Relaxed structures from a DFT study of a Ga vacancy near the interface of pseudomorphic In0.5Ga0.5As on InP(001)

They can include metastable forms and reference structures, such as a clean host or a free molecule. Learned potentials proposed many of the starting structures, and made any amorphous part.

A periodic cell (As56Ga23In72P40, charge +2, net moment 1 μB), relaxed in r2SCAN:
191
Lattice="11.8138 0 0 0 11.8138 0 0 0 35.5036" pbc="T T T"
As 4.374 1.574 0.775
As 10.28 1.573 0.774
As 1.532 4.342 0.776
As 7.439 4.341 0.776
As 4.374 7.481 0.774
As 10.281 7.481 0.774
As 1.532 10.248 0.776
As 7.439 10.249 0.776
In 5.905 0.004 2.211
In 11.811 0.003 2.211
Ga 2.95 2.955 2.245
Ga 8.858 2.953 2.245
In 5.904 5.91 2.209
In 11.811 5.91 2.211
Ga 2.952 8.861 2.244
Ga 8.858 8.861 2.245
As 1.6 1.462 3.704
As 7.509 1.463 3.707
As 10.211 4.449 3.702
As 4.303 4.451 3.702
As 1.602 7.37 3.705
As 7.507 7.37 3.704
As 4.304 10.357 3.702
As 10.21 10.357 3.704
Ga 2.951 0.001 5.176
Ga 8.857 0 5.181
In 5.903 2.956 5.15
In 11.809 2.954 5.152
Ga 2.951 5.907 5.179
Ga 8.858 5.907 5.176
In 5.906 8.865 5.152
In 11.812 8.863 5.151
As 4.316 1.479 6.636
As 10.226 1.479 6.644
As 1.588 4.43 6.641
As 7.495 4.431 6.638
As 4.317 7.388 6.639
As 10.223 7.386 6.636
As 1.59 10.338 6.639
As 7.493 10.339 6.646
In 5.899 0.005 8.116
Ga 2.952 2.95 8.095
Ga 8.852 2.951 8.097
In 5.907 5.911 8.11
In 11.807 5.906 8.111
Ga 2.951 8.861 8.096
Ga 8.863 8.861 8.097
In 0.001 11.811 8.117
As 1.605 1.482 9.58
As 7.501 1.482 9.576
As 4.311 4.423 9.568
As 10.214 4.422 9.572
As 1.594 7.391 9.57
As 7.503 7.395 9.573
As 4.301 10.334 9.579
As 10.219 10.331 9.574
In 11.807 2.943 11.047
Ga 2.95 5.903 11.026
Ga 8.854 5.906 11.033
In 5.905 8.87 11.049
Ga 8.859 11.811 11.04
In 5.901 2.95 11.051
In 0 8.86 11.052
Ga 2.95 11.811 11.056
As 4.334 1.456 12.525
As 10.213 1.468 12.504
As 1.591 4.436 12.492
As 7.483 4.451 12.5
As 4.312 7.376 12.491
As 10.233 7.36 12.5
As 7.503 10.346 12.506
As 1.569 10.356 12.528
Ga 2.94 2.936 13.947
Ga 2.961 8.87 13.949
Ga 8.821 2.937 13.967
In 0.003 5.889 14.001
In 5.894 5.917 14
Ga 8.88 8.862 13.963
In 5.972 0.026 14.055
In 11.743 11.794 14.051
As 1.568 1.507 15.427
As 4.303 4.392 15.412
As 10.215 4.387 15.419
As 1.6 7.413 15.412
As 7.502 7.415 15.422
As 4.338 10.303 15.425
As 7.641 1.44 15.508
As 10.091 10.353 15.498
Ga 8.858 5.898 16.846
Ga 2.951 11.81 16.834
In 5.955 2.914 16.88
Ga 2.95 5.901 16.873
In 11.768 8.882 16.891
In 11.725 2.875 16.992
In 5.985 8.928 16.992
As 10.058 1.202 18.131
As 7.675 10.584 18.133
As 4.394 1.361 18.305
As 1.523 4.499 18.308
As 7.451 4.512 18.325
As 4.38 7.301 18.309
As 10.268 7.285 18.325
As 1.513 10.446 18.308
In 8.933 2.881 19.824
In 8.796 8.909 19.832
In 11.724 0.056 19.862
In 2.96 2.935 19.878
In 0.001 5.898 19.936
In 5.905 5.9 19.936
In 2.945 8.864 19.881
In 6 11.743 19.85
P 1.446 1.487 21.341
P 7.389 1.486 21.339
P 4.461 10.319 21.338
P 10.334 10.315 21.343
P 4.433 4.399 21.37
P 10.339 4.393 21.359
P 1.471 7.404 21.371
P 7.379 7.409 21.36
In 2.953 5.901 22.843
In 8.86 5.9 22.823
In 2.955 11.807 22.803
In 8.859 11.808 22.823
In 0 2.946 22.87
In 5.917 2.932 22.856
In 5.905 8.857 22.869
In 11.805 8.868 22.862
P 4.419 1.464 24.309
P 10.33 1.464 24.321
P 1.478 4.433 24.325
P 7.389 4.43 24.313
P 4.425 7.375 24.325
P 10.33 7.376 24.315
P 1.487 10.345 24.31
P 7.387 10.343 24.321
In 2.955 2.947 25.805
In 8.863 2.949 25.804
In 5.91 5.899 25.804
In 11.81 5.907 25.806
In 2.951 8.86 25.806
In 8.857 8.857 25.804
In 0.004 11.812 25.801
In 5.902 11.809 25.801
P 1.476 1.475 27.281
P 7.378 1.476 27.277
P 4.431 4.428 27.279
P 10.336 4.431 27.28
P 1.473 7.384 27.281
P 7.382 7.38 27.28
P 4.429 10.338 27.281
P 10.34 10.335 27.276
In 2.953 0 28.766
In 0.001 2.953 28.761
In 5.907 2.952 28.763
In 2.954 5.906 28.762
In 8.86 5.906 28.766
In 5.906 8.859 28.761
In 11.813 8.861 28.763
In 8.86 11.812 28.758
P 4.425 1.486 30.243
P 10.33 1.486 30.239
P 1.482 4.424 30.242
P 7.388 4.424 30.243
P 4.424 7.392 30.241
P 10.331 7.393 30.243
P 1.481 10.331 30.243
P 7.389 10.331 30.239
In 5.908 0.001 31.7
In 11.812 0.002 31.7
In 2.953 2.954 31.741
In 8.86 2.953 31.741
In 0 5.908 31.701
In 5.906 5.909 31.702
In 2.953 8.861 31.741
In 8.86 8.862 31.741
P 1.47 1.457 33.207
P 7.377 1.456 33.207
P 4.436 4.456 33.207
P 10.343 4.456 33.206
P 1.47 7.364 33.208
P 7.377 7.364 33.208
P 4.437 10.363 33.205
P 10.343 10.364 33.206
In 2.953 0.001 34.71
In 8.86 0.002 34.71
In 5.906 2.956 34.658
In 11.812 2.956 34.659
In 2.953 5.908 34.71
In 8.86 5.908 34.71
In 5.906 8.864 34.658
In 11.813 8.864 34.658

A periodic cell (As56Ga23In72P40, charge +3), relaxed in r2SCAN:
191
Lattice="11.8138 0 0 0 11.8138 0 0 0 35.5036" pbc="T T T"
As 4.371 1.564 0.773
As 10.278 1.565 0.772
As 1.53 4.328 0.773
As 7.436 4.329 0.774
As 4.37 7.471 0.773
As 10.277 7.472 0.773
As 1.529 10.236 0.774
As 7.436 10.236 0.773
Ga 2.954 2.951 2.239
Ga 8.861 2.951 2.239
In 0.001 5.905 2.2
In 5.907 5.905 2.202
Ga 2.953 8.857 2.239
Ga 8.86 8.859 2.24
In 0.001 11.813 2.201
In 5.909 11.812 2.201
As 1.603 1.457 3.686
As 7.512 1.457 3.686
As 4.305 4.449 3.686
As 10.212 4.45 3.685
As 1.603 7.363 3.687
As 7.509 7.366 3.687
As 4.306 10.355 3.685
As 10.211 10.358 3.686
In 0.005 2.959 5.12
In 5.913 2.957 5.117
Ga 8.865 5.911 5.15
In 0.004 8.865 5.117
In 5.91 8.865 5.122
Ga 2.958 0.002 5.15
Ga 8.866 0.006 5.156
Ga 2.957 5.909 5.154
As 4.325 1.485 6.606
As 10.232 1.491 6.614
As 1.593 4.431 6.614
As 7.5 4.433 6.607
As 4.321 7.393 6.612
As 10.229 7.395 6.607
As 1.594 10.337 6.607
As 7.499 10.34 6.613
Ga 2.966 2.959 8.049
Ga 8.867 8.868 8.048
In 0.016 0.013 8.06
In 5.913 0.012 8.065
Ga 8.871 2.973 8.051
In 0.007 5.921 8.061
In 5.915 5.914 8.061
Ga 2.957 8.868 8.051
As 1.618 1.487 9.538
As 7.512 1.501 9.532
As 4.318 4.436 9.535
As 10.222 4.453 9.542
As 1.604 7.396 9.541
As 7.51 7.396 9.536
As 4.314 10.343 9.535
As 10.228 10.346 9.526
Ga 2.972 0.009 10.983
Ga 8.877 0.021 10.954
In 0.027 2.983 10.964
In 5.92 2.973 10.985
Ga 2.961 5.911 10.975
Ga 8.868 5.935 10.987
In 0.004 8.874 10.978
In 5.904 8.862 10.975
As 10.25 1.49 12.43
As 7.501 10.367 12.431
As 4.345 1.482 12.473
As 1.603 4.453 12.469
As 7.508 4.456 12.48
As 4.326 7.378 12.468
As 10.231 7.412 12.486
As 1.591 10.356 12.466
In 5.946 0.008 13.922
In 0.048 0.08 13.913
Ga 2.986 2.977 13.881
Ga 8.936 2.989 13.86
In 0.016 5.932 13.93
In 5.914 5.92 13.947
Ga 2.937 8.849 13.872
Ga 8.862 8.931 13.872
As 1.654 1.522 15.396
As 7.582 1.512 15.38
As 4.327 4.403 15.407
As 10.227 4.437 15.389
As 1.592 7.427 15.407
As 7.571 7.443 15.411
As 4.296 10.352 15.367
As 10.226 10.41 15.389
In 5.634 8.578 16.659
In 0 2.945 16.823
Ga 2.908 5.865 16.825
Ga 8.853 5.879 16.846
Ga 2.933 11.796 16.839
In 5.944 2.954 16.887
In -0.001 8.902 16.89
As 8.716 11.714 16.902
As 10.244 1.342 18.233
As 4.4 1.35 18.291
As 1.509 4.481 18.323
As 7.449 4.521 18.331
As 10.277 7.292 18.298
As 1.543 10.43 18.332
As 4.303 7.216 18.39
In 2.937 2.927 19.896
In 8.845 2.921 19.861
In 2.893 8.834 19.909
In 11.785 11.784 19.91
In 5.89 5.836 19.957
In 0 5.869 19.953
In 5.637 0.182 20.222
In 9.071 8.553 20.196
P 1.433 1.468 21.366
P 7.407 1.47 21.409
P 4.414 4.364 21.403
P 10.325 4.36 21.37
P 1.445 7.372 21.408
P 4.39 10.23 21.445
P 10.33 10.326 21.417
P 7.303 7.338 21.454
In 5.88 2.933 22.941
In 11.802 2.928 22.91
In 8.855 5.824 22.909
In 2.934 5.872 22.887
In 11.811 8.82 22.947
In 2.887 11.797 22.9
In 8.838 11.779 22.945
In 5.892 8.835 22.999
P 4.398 1.433 24.351
P 10.327 1.451 24.362
P 1.462 4.406 24.354
P 7.369 4.392 24.379
P 4.396 7.334 24.376
P 10.307 7.338 24.354
P 1.455 10.314 24.378
P 7.373 10.318 24.4
In 2.935 2.929 25.858
In 8.854 2.918 25.878
In 5.888 5.876 25.876
In 11.801 5.876 25.859
In 2.936 8.829 25.876
In 8.854 8.819 25.88
In 5.876 11.796 25.879
In 11.793 11.795 25.877
P 1.464 1.454 27.317
P 7.364 1.451 27.321
P 4.412 4.399 27.318
P 10.326 4.408 27.317
P 1.454 7.355 27.318
P 7.366 7.352 27.322
P 4.411 10.311 27.323
P 10.324 10.309 27.321
In 5.894 2.933 28.816
In 11.804 2.934 28.811
In 2.94 5.883 28.811
In 8.851 5.882 28.817
In 5.895 8.838 28.813
In 11.804 8.838 28.815
In 2.939 11.794 28.817
In 8.846 11.789 28.814
P 4.412 1.465 30.27
P 10.319 1.465 30.265
P 1.471 4.402 30.27
P 7.378 4.402 30.27
P 4.411 7.371 30.267
P 10.319 7.372 30.27
P 1.47 10.309 30.271
P 7.376 10.307 30.269
In 5.899 5.892 31.733
In 11.806 5.892 31.734
In 5.899 11.798 31.735
In 11.804 11.799 31.733
In 2.946 2.938 31.777
In 8.853 2.936 31.776
In 2.946 8.844 31.776
In 8.852 8.844 31.777
P 1.463 1.438 33.22
P 7.37 1.439 33.22
P 4.429 4.44 33.22
P 10.335 4.44 33.219
P 1.463 7.346 33.221
P 7.369 7.346 33.221
P 4.428 10.347 33.22
P 10.335 10.348 33.219
In 5.904 2.944 34.672
In 11.811 2.944 34.672
In 2.95 5.897 34.727
In 8.857 5.897 34.727
In 5.903 8.851 34.673
In 11.81 8.852 34.672
In 2.95 11.804 34.727
In 8.857 11.805 34.727

A periodic cell (As56Ga23In72P40, charge +3), relaxed in r2SCAN:
191
Lattice="11.8138 0 0 0 11.8138 0 0 0 35.5036" pbc="T T T"
As 4.377 1.565 0.772
As 10.283 1.563 0.772
As 1.536 4.331 0.772
As 7.443 4.329 0.773
As 4.377 7.471 0.772
As 10.283 7.472 0.772
As 1.537 10.237 0.773
As 7.443 10.238 0.773
Ga 2.956 2.944 2.249
Ga 8.864 2.942 2.248
In 0.003 5.899 2.21
In 5.909 5.897 2.21
Ga 2.958 8.851 2.249
Ga 8.863 8.851 2.249
In 0.003 11.805 2.21
In 5.909 11.805 2.211
As 1.6 1.455 3.702
As 7.507 1.455 3.705
As 4.302 4.446 3.703
As 10.21 4.444 3.7
As 1.601 7.361 3.702
As 7.505 7.363 3.703
As 4.304 10.352 3.702
As 10.209 10.353 3.703
In 5.905 2.948 5.155
In 11.812 2.947 5.155
Ga 2.952 5.901 5.185
Ga 8.859 5.898 5.181
In 0.001 8.855 5.153
In 5.909 8.857 5.157
Ga 2.952 11.807 5.182
Ga 8.86 11.806 5.186
As 4.308 1.48 6.638
As 10.22 1.481 6.644
As 1.582 4.428 6.642
As 7.488 4.431 6.641
As 4.31 7.389 6.641
As 10.217 7.386 6.636
As 1.583 10.338 6.639
As 7.487 10.339 6.648
In 5.899 0.005 8.121
Ga 2.948 2.949 8.102
Ga 8.849 2.95 8.104
In 5.905 5.911 8.115
In 11.806 5.904 8.116
Ga 2.947 8.862 8.102
Ga 8.861 8.859 8.103
In 0 11.811 8.12
As 1.594 1.487 9.585
As 7.492 1.487 9.58
As 4.301 4.43 9.571
As 10.204 4.429 9.575
As 1.583 7.397 9.574
As 7.494 7.4 9.577
As 4.288 10.343 9.582
As 10.21 10.338 9.575
Ga 8.853 0.002 11.044
Ga 2.944 5.91 11.029
Ga 8.848 5.912 11.042
In 5.899 8.877 11.05
Ga 2.944 0.005 11.063
In 5.896 2.957 11.054
In 11.802 2.95 11.053
In 11.81 8.87 11.058
As 4.33 1.463 12.531
As 10.2 1.478 12.507
As 1.585 4.443 12.496
As 7.474 4.46 12.505
As 4.3 7.387 12.493
As 10.227 7.372 12.505
As 1.555 10.369 12.538
As 7.497 10.351 12.509
Ga 2.937 2.943 13.951
Ga 8.815 2.951 13.969
In 0.001 5.899 14.004
In 5.884 5.928 13.999
Ga 2.954 8.882 13.951
Ga 8.872 8.87 13.972
In 5.971 0.027 14.058
In 11.732 11.812 14.059
As 1.563 1.516 15.432
As 4.3 4.4 15.414
As 10.212 4.397 15.42
As 1.595 7.423 15.415
As 7.495 7.418 15.425
As 4.335 10.309 15.428
As 7.643 1.446 15.511
As 10.076 10.367 15.51
Ga 2.949 0.001 16.834
Ga 8.857 5.905 16.848
In 5.951 2.924 16.884
Ga 2.948 5.911 16.875
In 11.757 8.891 16.894
In 11.727 2.889 16.995
In 5.987 8.935 16.995
As 10.053 1.209 18.12
As 7.681 10.593 18.123
As 4.396 1.361 18.303
As 1.528 4.506 18.311
As 7.452 4.518 18.327
As 4.382 7.307 18.311
As 10.268 7.286 18.328
As 1.511 10.449 18.307
In 8.937 2.886 19.824
In 8.789 8.917 19.825
In 11.725 0.057 19.863
In 2.963 2.94 19.878
In 0.004 5.903 19.938
In 5.908 5.905 19.939
In 2.947 8.868 19.883
In 6.001 11.753 19.851
P 1.447 1.49 21.337
P 7.395 1.49 21.337
P 4.466 10.319 21.335
P 10.331 10.318 21.338
P 4.436 4.402 21.369
P 10.344 4.395 21.357
P 1.473 7.408 21.371
P 7.384 7.412 21.358
In 2.956 5.903 22.843
In 8.866 5.902 22.821
In 2.959 11.808 22.799
In 8.863 11.81 22.822
In 0.003 2.947 22.869
In 5.92 2.934 22.854
In 5.91 8.858 22.867
In 11.807 8.872 22.858
P 4.422 1.465 24.304
P 10.334 1.466 24.319
P 1.481 4.434 24.323
P 7.394 4.431 24.308
P 4.429 7.377 24.322
P 10.332 7.379 24.311
P 1.489 10.346 24.306
P 7.39 10.345 24.318
In 2.959 2.946 25.801
In 8.866 2.95 25.802
In -0.001 5.908 25.803
In 5.915 5.898 25.801
In 2.955 8.859 25.802
In 8.86 8.858 25.801
In 0.008 11.812 25.799
In 5.905 11.809 25.797
P 1.48 1.474 27.277
P 7.381 1.476 27.272
P 4.435 4.428 27.274
P 10.339 4.431 27.277
P 1.477 7.383 27.276
P 7.386 7.38 27.276
P 4.432 10.337 27.276
P 10.344 10.335 27.273
In 5.91 2.95 28.76
In 0.003 2.951 28.757
In 2.957 5.903 28.758
In 8.863 5.904 28.763
In 0.002 8.858 28.76
In 5.908 8.856 28.757
In 2.956 11.811 28.763
In 8.863 11.81 28.755
P 4.428 1.482 30.239
P 10.334 1.482 30.235
P 1.486 4.42 30.237
P 7.391 4.42 30.239
P 4.427 7.388 30.237
P 10.335 7.389 30.239
P 1.485 10.326 30.239
P 7.393 10.326 30.235
In 2.956 2.949 31.738
In 8.863 2.948 31.738
In 0.003 5.902 31.698
In 5.909 5.903 31.699
In 2.956 8.855 31.738
In 8.862 8.856 31.738
In 0.001 11.809 31.697
In 5.911 11.809 31.697
P 1.473 1.449 33.203
P 7.381 1.448 33.204
P 4.44 4.449 33.204
P 10.347 4.449 33.203
P 1.474 7.356 33.204
P 7.38 7.356 33.204
P 4.441 10.356 33.202
P 10.347 10.356 33.203
In 0.003 2.947 34.657
In 5.91 2.947 34.656
In 2.957 5.9 34.709
In 8.863 5.899 34.709
In 0.003 8.854 34.657
In 5.909 8.854 34.657
In 2.957 11.807 34.708
In 8.863 11.807 34.709

A periodic cell (As56Ga23In72P40, charge +2, net moment 1 μB), relaxed in r2SCAN:
191
Lattice="11.8138 0 0 0 11.8138 0 0 0 35.5036" pbc="T T T"
As 4.366 1.561 0.766
As 10.273 1.562 0.764
As 1.528 4.325 0.767
As 7.434 4.325 0.767
As 4.365 7.468 0.766
As 10.272 7.469 0.766
As 1.527 10.231 0.767
As 7.434 10.232 0.766
In 0.004 0.002 2.205
In 5.911 0 2.206
Ga 2.956 2.953 2.249
Ga 8.864 2.953 2.248
In 0.004 5.908 2.205
In 5.911 5.908 2.207
Ga 2.957 8.859 2.249
Ga 8.862 8.861 2.249
As 1.605 1.461 3.696
As 7.514 1.46 3.694
As 4.307 4.456 3.694
As 10.216 4.456 3.694
As 1.606 7.365 3.695
As 7.511 7.37 3.698
As 4.31 10.362 3.695
As 10.214 10.366 3.693
In 5.921 2.968 5.146
In 0.012 8.876 5.145
Ga 2.966 0.012 5.184
Ga 8.874 0.015 5.188
In 0.014 2.971 5.153
Ga 2.965 5.918 5.188
Ga 8.873 5.92 5.184
In 5.921 8.878 5.158
As 4.334 1.5 6.63
As 10.239 1.504 6.639
As 1.601 4.445 6.643
As 7.507 4.444 6.632
As 4.329 7.405 6.636
As 10.239 7.409 6.631
As 1.6 10.349 6.632
As 7.512 10.358 6.644
In 0.025 0.027 8.113
In 5.929 0.037 8.121
Ga 2.982 2.977 8.106
Ga 8.88 2.987 8.107
In 0.021 5.944 8.117
In 5.928 5.932 8.113
Ga 2.97 8.885 8.107
Ga 8.887 8.887 8.108
As 1.632 1.501 9.574
As 7.521 1.529 9.585
As 4.336 4.455 9.581
As 10.23 4.475 9.578
As 1.614 7.423 9.588
As 7.521 7.421 9.571
As 4.334 10.36 9.57
As 10.253 10.361 9.581
Ga 2.995 0.027 11.048
Ga 8.884 0.034 11.026
In 0.043 3.005 11.018
Ga 2.985 5.944 11.045
In 5.947 3.018 11.079
Ga 8.879 5.964 11.054
In 0.042 8.909 11.084
In 5.928 8.89 11.051
As 4.371 1.493 12.519
As 10.264 1.515 12.466
As 1.618 4.48 12.504
As 4.352 7.406 12.528
As 10.233 7.442 12.539
As 7.516 10.39 12.499
As 7.506 4.54 12.558
As 1.666 10.374 12.553
Ga 3.006 2.999 13.93
Ga 8.944 3.035 13.897
In 0.074 0.101 13.957
In 0.035 5.964 13.985
Ga 3.044 8.886 14.024
Ga 8.837 8.918 13.986
In 5.924 11.807 14.026
In 5.939 6.029 14.103
As 1.671 1.548 15.422
As 7.589 1.56 15.381
As 4.347 4.422 15.443
As 10.235 4.474 15.418
As 10.26 10.424 15.403
As 1.612 7.454 15.451
As 7.484 7.596 15.591
As 4.445 10.29 15.568
Ga 3 0.008 16.843
Ga 8.846 5.955 16.848
In 5.934 2.948 16.947
In 0.042 3.006 16.86
Ga 2.972 5.927 16.866
As 8.762 11.774 16.886
In 0.003 8.912 16.953
In 6.113 9.128 17.4
As 10.286 1.385 18.227
As 4.458 1.286 18.344
As 7.456 4.545 18.337
As 4.391 7.303 18.334
As 10.218 7.348 18.338
As 1.583 10.44 18.343
As 1.555 4.526 18.35
In 5.976 11.414 19.749
In 2.958 2.866 19.887
In 8.793 2.876 19.861
In 5.833 5.848 19.944
In 11.753 5.88 19.944
In 2.915 8.777 19.914
In 8.646 8.809 19.885
In 11.762 11.744 19.898
P 7.313 1.298 21.23
P 1.412 1.443 21.346
P 10.295 4.331 21.348
P 10.226 10.264 21.299
P 4.397 4.331 21.388
P 1.414 7.346 21.394
P 7.29 7.322 21.424
P 4.399 10.235 21.387
In 5.876 2.804 22.802
In 8.826 5.82 22.846
In 11.724 8.806 22.848
In 2.906 11.762 22.819
In 8.81 11.769 22.825
In 11.778 2.903 22.873
In 2.911 5.842 22.852
In 5.843 8.803 22.924
P 4.384 1.399 24.313
P 10.289 1.414 24.311
P 7.334 4.322 24.281
P 1.438 4.379 24.333
P 4.371 7.306 24.35
P 10.278 7.317 24.321
P 1.416 10.288 24.292
P 7.355 10.296 24.33
In 2.925 2.898 25.805
In 8.822 2.895 25.805
In 5.875 5.819 25.791
In 11.776 5.861 25.811
In 2.892 8.812 25.802
In 8.819 8.809 25.815
In 5.87 11.758 25.814
In 11.774 11.762 25.8
P 1.44 1.424 27.272
P 7.345 1.426 27.283
P 4.398 4.372 27.283
P 10.298 4.38 27.275
P 1.432 7.337 27.286
P 7.341 7.315 27.267
P 4.384 10.285 27.273
P 10.304 10.288 27.279
In 5.872 8.808 28.748
In 5.881 2.909 28.769
In 11.786 2.912 28.756
In 2.927 5.866 28.76
In 8.831 5.864 28.763
In 11.782 8.823 28.769
In 2.923 11.772 28.763
In 8.832 11.771 28.764
P 4.396 1.444 30.24
P 10.305 1.447 30.236
P 1.455 4.383 30.235
P 7.363 4.384 30.242
P 4.396 7.352 30.238
P 10.301 7.353 30.24
P 1.455 10.292 30.242
P 7.356 10.283 30.229
In 2.934 2.925 31.739
In 8.844 2.924 31.74
In 5.888 5.878 31.7
In 11.796 5.878 31.697
In 2.935 8.832 31.74
In 8.838 8.831 31.738
In 5.889 11.78 31.695
In 11.795 11.787 31.7
P 1.453 1.429 33.202
P 7.359 1.425 33.198
P 4.418 4.428 33.2
P 10.327 4.429 33.201
P 1.452 7.334 33.201
P 7.359 7.335 33.203
P 4.419 10.335 33.201
P 10.324 10.335 33.199
In 5.9 2.937 34.654
In 11.807 2.939 34.656
In 2.946 5.892 34.708
In 8.853 5.892 34.709
In 5.899 8.845 34.657
In 11.805 8.846 34.655
In 2.946 11.799 34.708
In 8.852 11.799 34.707

A periodic cell (As56Ga23In72P40, charge +2, net moment 1 μB), relaxed in r2SCAN:
191
Lattice="11.8138 0 0 0 11.8138 0 0 0 35.5036" pbc="T T T"
As 4.37 1.567 0.764
As 10.276 1.568 0.762
As 1.531 4.331 0.765
As 7.437 4.331 0.765
As 4.369 7.474 0.764
As 10.275 7.476 0.765
As 1.531 10.238 0.765
As 7.438 10.238 0.764
In 0.008 0.008 2.203
In 5.915 0.006 2.204
Ga 2.96 2.959 2.247
Ga 8.867 2.959 2.246
In 0.007 5.914 2.203
In 5.914 5.914 2.205
Ga 2.96 8.865 2.248
Ga 8.865 8.867 2.248
As 1.609 1.466 3.695
As 7.518 1.465 3.693
As 4.311 4.462 3.693
As 10.22 4.462 3.693
As 1.609 7.371 3.694
As 7.515 7.375 3.696
As 4.314 10.367 3.694
As 10.218 10.371 3.692
In 5.925 2.973 5.145
In 0.016 8.882 5.144
Ga 2.97 0.017 5.183
Ga 8.877 0.021 5.187
In 0.018 2.976 5.152
Ga 2.968 5.924 5.186
Ga 8.876 5.926 5.183
In 5.925 8.884 5.156
As 4.338 1.505 6.629
As 10.243 1.509 6.638
As 1.605 4.449 6.642
As 7.511 4.449 6.631
As 4.333 7.41 6.635
As 10.243 7.414 6.63
As 1.604 10.354 6.631
As 7.516 10.362 6.643
In 0.029 0.032 8.111
In 5.932 0.041 8.119
Ga 2.986 2.981 8.105
Ga 8.884 2.992 8.106
In 0.024 5.948 8.116
In 5.931 5.937 8.112
Ga 2.973 8.89 8.105
Ga 8.891 8.892 8.108
As 1.636 1.505 9.574
As 7.525 1.533 9.583
As 4.34 4.459 9.58
As 10.234 4.48 9.577
As 1.619 7.426 9.587
As 7.525 7.426 9.57
As 4.338 10.364 9.569
As 10.258 10.365 9.581
Ga 2.999 0.03 11.048
Ga 8.888 0.038 11.025
In 0.046 3.009 11.017
Ga 2.988 5.948 11.044
In 5.95 3.019 11.077
Ga 8.883 5.969 11.052
In 0.048 8.913 11.083
In 5.93 8.894 11.05
As 4.375 1.496 12.519
As 10.269 1.518 12.466
As 1.622 4.483 12.503
As 4.355 7.41 12.527
As 10.238 7.447 12.537
As 7.519 10.395 12.498
As 7.51 4.542 12.554
As 1.672 10.377 12.555
Ga 3.009 3.002 13.929
Ga 8.948 3.04 13.895
In 0.078 0.104 13.957
In 0.04 5.968 13.983
Ga 3.051 8.889 14.028
Ga 8.843 8.924 13.982
In 5.928 11.811 14.026
In 5.942 6.029 14.098
As 1.677 1.549 15.422
As 7.591 1.566 15.379
As 4.349 4.426 15.442
As 10.241 4.476 15.416
As 10.263 10.428 15.403
As 1.615 7.459 15.452
As 7.494 7.591 15.582
As 4.457 10.292 15.576
Ga 3.003 0.007 16.846
Ga 8.858 5.959 16.847
In 0.046 3.007 16.858
In 5.94 2.955 16.946
Ga 2.975 5.932 16.865
As 8.763 11.78 16.883
In 0 8.911 16.955
In 6.133 9.113 17.398
As 10.286 1.39 18.226
As 4.46 1.294 18.342
As 1.554 4.534 18.349
As 7.457 4.555 18.335
As 4.394 7.307 18.336
As 10.21 7.359 18.346
As 1.58 10.445 18.341
In 8.592 8.851 19.837
In 5.966 11.453 19.782
In 2.956 2.875 19.887
In 8.798 2.889 19.856
In 5.837 5.855 19.95
In 11.752 5.891 19.942
In 2.916 8.786 19.909
In 11.757 11.747 19.9
P 7.323 1.32 21.241
P 1.411 1.448 21.343
P 10.299 4.339 21.347
P 10.21 10.262 21.281
P 4.397 4.338 21.388
P 7.298 7.336 21.415
P 1.416 7.356 21.391
P 4.398 10.238 21.391
In 5.877 2.819 22.809
In 8.828 5.833 22.84
In 11.716 8.815 22.835
In 2.904 11.77 22.821
In 8.818 11.772 22.823
In 11.781 2.91 22.872
In 2.912 5.851 22.851
In 5.85 8.804 22.922
P 4.386 1.406 24.313
P 10.292 1.421 24.309
P 7.339 4.336 24.28
P 1.441 4.386 24.33
P 4.373 7.314 24.348
P 10.28 7.326 24.318
P 1.411 10.293 24.285
P 7.357 10.304 24.327
In 2.927 2.906 25.804
In 8.825 2.904 25.802
In 5.878 5.829 25.791
In 11.778 5.869 25.808
In 2.892 8.82 25.797
In 8.821 8.817 25.812
In 5.872 11.765 25.812
In 11.777 11.77 25.799
P 1.443 1.432 27.271
P 7.348 1.434 27.28
P 4.401 4.38 27.282
P 10.301 4.388 27.272
P 1.435 7.345 27.283
P 7.345 7.324 27.265
P 4.385 10.292 27.27
P 10.307 10.296 27.277
In 5.874 8.817 28.746
In 5.884 2.916 28.767
In 11.789 2.92 28.753
In 2.93 5.874 28.758
In 8.834 5.872 28.761
In 11.785 8.83 28.767
In 2.926 11.78 28.761
In 8.835 11.779 28.762
P 4.399 1.451 30.238
P 10.308 1.455 30.234
P 1.458 4.391 30.233
P 7.366 4.391 30.24
P 4.399 7.359 30.236
P 10.304 7.36 30.238
P 1.458 10.3 30.24
P 7.359 10.291 30.227
In 2.938 2.932 31.737
In 8.847 2.932 31.738
In 5.892 5.886 31.697
In 11.799 5.885 31.695
In 2.938 8.839 31.738
In 8.84 8.839 31.736
In 5.892 11.787 31.693
In 11.798 11.794 31.697
P 1.456 1.435 33.2
P 7.363 1.432 33.197
P 4.422 4.435 33.199
P 10.33 4.436 33.199
P 1.456 7.341 33.199
P 7.362 7.342 33.201
P 4.423 10.341 33.2
P 10.327 10.342 33.196
In 5.903 2.944 34.652
In 11.81 2.946 34.654
In 2.949 5.898 34.706
In 8.856 5.899 34.707
In 5.902 8.852 34.655
In 11.808 8.853 34.653
In 2.95 11.805 34.706
In 8.856 11.805 34.705
